PET-OMat-S (machine-learned potential) gives the Ni-Ga compound Ni3Ga4 (No. 12) (shear strain of +3% between the [010] and [100] directions) a strain energy of 0.961 meV/atom and a τ of 0.677 GPa.
RPBE gives C15 Laves phase BaPd2 (Fd-3m) (+1.6% biaxial strain in the (001) plane) a strain energy of 2.180 meV/atom and a mean biaxial stress (tension positive) of 0.951 GPa.